Q: What does MACE-MPA-0 (machine-learned potential) give for Sc₄AlCu₃ (Im-3m, No. 229)?
A: The formation enthalpy is -0.31 eV per atom.

Q: What does PET-MAD-S 1.6+D3(BJ) (machine-learned potential) give for ordered MoS₀.₅Se₁.₅ (P2/m, No. 10)?
A: The formation enthalpy is -0.83 eV per atom.

Q: What does PBE+D3(BJ) give for GaAlO3 (R3m)?
A: The formation enthalpy is -2.34 eV per atom.

Task: estimate the PET-OMat-S (machine-learned potential) result for half-Heusler TaFeSb.
Answer: formation enthalpy -0.28 eV per atom